Calculated properties

| formula | system | functional | net spin moment [μB per atom] |
|---|---|---|---|
| intermetallic Fe₄Pd₄Ni₅ | film with its surfaces parallel to the (100) planes, ~9 Å thick, indexed on the ordered crystal's axes, outermost Fe replaced by Co | DFT (r2SCAN) | 1.3 |